Computed values

| Crystal | Space group | System | Theory | Remark | Result |
|---|---|---|---|---|---|
| the gas-phase reaction [BH2(NEtMe)]2 → 2 BH2(NEtMe) | - | - | a collision-limit estimate on ωB97M(2)//PBE0-D3(BJ) | not checked against measurements | upper bound on log10(k∞/s⁻¹) at 200 °C 12.0 |
| ordered Hf0.5Zr0.5O2 | Pc | complex formed by a F dopant on an O site and a F dopant on an O site, ordered phase of the alloy, minimum-energy defect configuration at each q | HSE06 | the pair may not be bound; not checked against measurements | change in charged-state formation energy at EF = VBM, q = +2, hydrostatic ΔV/V = -1.5% 31 meV; change in charged-state formation energy at EF = VBM, q = +2, hydrostatic ΔV/V = +1.5% -45 meV; E_form(ε_biax = -2%) − E_form(ε_biax = 0), (001) plane, q = +2, EF = EV 70 meV; E_form(ε_biax = +2%) − E_form(ε_biax = 0), (001) plane, q = +2, EF = EV -101 meV; strain-induced shift in formation energy for charge state q = +2 with EF at the valence band maximum, uniaxial stress along [100], ε = -1% 55 meV; strain-induced shift in formation energy for charge state q = +2 with EF at the valence band maximum, uniaxial stress along [100], ε = +1% -53 meV |